Calculated properties

Experiment gives NaAlO2 (R-3m) a density of 3.61 g/cm³ (α-NaFeO2 type, high-pressure form, synthesised at 110 kbar and 900 C).
Task: estimate the r2SCAN result for α-sodium aluminate.
Answer: mass density 3.63 g/cm^3, energy relative to competing phases 28 meV/atom and cohesion energy 5.37 eV atom⁻¹

Q: What does r2SCAN give for the cesium silver rhodium fluoride Cs<sub>2</sub>AgRhF<sub>6</sub> [Fm-3m]?
A: The mass density is 5.67 g/cm^3, the energy relative to competing phases is -36 meV/atom and the cohesion energy is 3.77 eV atom⁻¹.